Calculated properties

Ta4VN5 (P-6m2), +0.8% (0001) biaxial strain; r²SCAN; DOS within ~0.2 eV of EF 0.051 states/eV per atom; energy relative to the unstrained structure 3.180 meV/atom; average of the two in-plane principal stresses (tension taken as positive) 6.333 GPa
In3Al5 (P2/m); WC (remark: doubtful: the cells may differ in a second way, such as a distortion that only some of them made, so their differences needn't come from the stated change); DOS within ~0.2 eV of EF 0.397 states/eV per atom
Co2CS (Pmn21), constrained to the Co2CSe lattice; PBE; DOS within ~0.2 eV of EF 0.796 states/eV per atom
Co3Pd (C2/m), moments aligned ferromagnetically; PBE; DOS within ~0.2 eV of EF 0.954 states/eV per atom; Fermi-surface average of vF 3.163 10⁵ m/s; degree of spin polarisation around EF -71.88 %; maximum site-projected spin moment 1.847 μB